First-principles data

crystal; space group; system; functional; remark; result
RuCuGa2; P4/mmm; -; PBEsol; doubtful; mean Fermi velocity 5.474 10⁵ m/s
Ba2CaAu; Amm2; -; MACE-MPA-0 (machine-learned potential); doubtful: it relaxed to a cell whose proportions differ from the given one's by over 8%; energy of formation -0.34 eV/atom
Zn4SSe3; P3m1; at 4.5 GPa; DD-RSH-CAM; -; calculated smallest direct gap 3.328 eV
SrCaB4C4; I422; -; SG4; -; "hole mass (harmonic mean over directions) 0.501 m_e; shear modulus (Hill average) 97.30 GPa; Young's modulus (Hill average) 236.3 GPa; highest zone-centre vibration of the computed cell 1287 cm⁻¹; energy of mixing from CaB2C2 and SrB2C2 in the I4/mcm structure 12.10 meV/atom; Poisson's ratio (Hill average) 0.214"